Simulation summary

r²SCAN+rVV10 gives Ce2CdN2Te2 (P42/nmc) an energy of formation of -1.41 eV per atom. r²SCAN+U predicts that Co2Sc3F15 (Pm) has an energy of formation of -3.39 eV per atom. DFT-r2SCAN predicts that Cr2NCl (Pna21) has an energy of formation of -0.54 eV per atom. r²SCAN+U gives TlV(SO4)2 (C2/m) an energy of formation of -1.77 eV per atom. DFT-PBE predicts that WMnFe3Ge2 (R3m) has an energy of formation of -0.08 eV per atom. r²SCAN+rVV10 gives Ni2SBr2 (P-3m1) an energy of formation of -0.59 eV per atom. r²SCAN+rVV10 gives PdICl (P21/c) an energy of formation of -0.49 eV per atom. DFT-r2SCAN predicts that Hf2CuAuIn2 (P-4m2) has an energy of formation of -0.36 eV per atom. DFT-r2SCAN gives Lu3Y12Ni2 (I4/mmm) an energy of formation of 0.02 eV per atom. DFT-PBE predicts that TbCrO3 (Pnma) has an energy of formation of -2.79 eV per atom. DFT-PBE gives Mg2Hf2Zr3O12 (P1) an energy of formation of -3.25 eV per atom. HSEsol predicts that BaAl2TeSe3 (Aem2) has an energy of formation of -1.37 eV per atom. DFT-PBE predicts that Ca2La7Cu2Sb9 (P-3) has an energy of formation of -1.08 eV per atom. r²SCAN+rVV10 gives Ta4VC5 (I4/m) an energy of formation of -0.68 eV per atom. DFT-r2SCAN gives Ti2CrC3 (P-3m1) an energy of formation of -0.61 eV per atom. r²SCAN+D4 predicts that SiH3Br (Cmc21) has an energy of formation of -0.24 eV per atom.